Calculated properties

## C_Si–F complex near the interface between SiO2 and the polar faces of 4H-SiC, 0.8 Å deep in 4H-SiC, interface 1, Si-face (0001) 4H-SiC/SiO2
DFT (r2SCAN) results
remark: one site in one model; one charge is only metastable; the same calculation in HSE06 missed its lab check
transition level above valence band of 4H-SiC (0/-1): 3.62 eV